| crystal | space group | functional | remark | energy relative to the Pnnm phase [meV per atom] |
|---|---|---|---|---|
| InS | Fm-3m | PET-OMAD-S (machine-learned potential) | - | 71.80 |
| tetragonal platinum digermanide (PtGe2) | I4/mmm | PET-OMat-S (machine-learned potential) | - | 340.8 |
| orthorhombic Al2SiO5 | Cmcm | r2SCAN | - | 107.7 |
| FeSe2 | P-3m1 | PET-OMat-S (machine-learned potential) | not the ground state; doubtful: it includes the strain energy of another functional's geometry | 134.5 |